Calculated properties

compound & symmetry & system & functional & remark & result \\
\hline
Cu$_{2}$MnGaSe$_{4}$ & I-42m, tetragonal & neutral vacant Ga site, supercell of 32 atoms & DFT-PBEsol & - & electronic DOS in a window of about ±0.4 eV centered on the Fermi energy 0.423 states/eV per atom; degree of spin polarisation around E$_{F}$ 59.62 %; total magnetization of the cell 13 μB; maximum atom-resolved spin moment 3.829 μB \\
ScPtGaAl (110) surface & Cmc2$_{1}$, orthorhombic & film thickness 11.5 Å & hybrid DFT (HSE06) & - & work function Φ 3.38 eV \\
IrAg$_{2}$CuAl$_{4}$ (11-20) surface & P3m1, trigonal & film thickness 4.2 Å & DFT-PBEsol & - & E$_{surf}$ 1.35 J m-2 \\
Mg$_{2}$Zn$_{2}$SeTe$_{3}$ & Pm, monoclinic & Cl substitutional on Se, site fraction 1/4 & hybrid DFT (HSE06) & doubtful: it includes the strain energy of another functional's geometry & substitution energy 0.89 eV \\
TlPS$_{3}$ (110) surface & Immm, orthorhombic & film thickness 5.1 Å & optB88-vdW & doubtful: it includes the strain energy of another functional's geometry & E$_{surf}$ 0.19 J m-2 \\
Ir$_{2}$Ni & Pnma, orthorhombic & - & r2SCAN-L & - & electronic DOS in a window of about ±0.4 eV centered on the Fermi energy 1.361 states/eV per atom \\
IrCo$_{2}$NiGa$_{4}$ (11-20) surface & R-3m, rhombohedral & film thickness 4.1 Å & DFT-PBEsol & - & total magnetic moment per atom 0.13 μB per atom \\
ZrNb$_{4}$Mn$_{5}$ (101) surface & P4/mmm, tetragonal & film thickness 11.9 Å & WC & doubtful: it includes the strain energy of another functional's geometry & E$_{surf}$ 2.91 J m-2 \\
Ba2AuP & Fm-3m & (110) surface, 13.8 Å film & HSE03 & - & E$_{vac}$ − E$_{CBM}$ 2.32 eV \\
WMo$_{2}$C$_{3}$ & P-62m, hexagonal & - & DFT (r2SCAN) & - & electronic DOS in a window of about ±0.4 eV centered on the Fermi energy 0.194 states/eV per atom \\
ZrTiN & C2/m, monoclinic & neutral vacant N site, supercell of 36 atoms & hybrid DFT (HSE06) & - & electronic DOS in a window of about ±0.4 eV centered on the Fermi energy 0.498 states/eV per atom \\
BaLaSiGe & Cmc2$_{1}$, orthorhombic & - & DFT (r2SCAN) & - & electronic DOS in a window of about ±0.4 eV centered on the Fermi energy 0.649 states/eV per atom; BaLaSi$_{2}$–BaLaGe$_{2}$ mixing energy (Cmcm endmembers as reference) 7.611 meV per atom \\
MgNi$_{2}$Al (110) surface & Fm-3m, cubic & film thickness 8.3 Å & DFT-PBEsol & - & E$_{surf}$ 1.53 J m-2 \\
NbRh$_{3}$Co$_{3}$Al & Amm2, orthorhombic & - & MACE-MPA-0 (machine-learned potential) & - & volume per atom 13.4 Å³ per atom \\
pyrite-type SiN$_{2}$ & - & As substitutional on Si, site fraction 1/8 & DFT (LDA) & doubtful & total magnetization of the cell 0.000 μB; maximum atom-resolved spin moment 0.000 μB \\
UHg2 & P6/mmm & (11-20) surface, 10.1 Å film & hybrid DFT (HSE06) & - & work function Φ 4.12 eV \\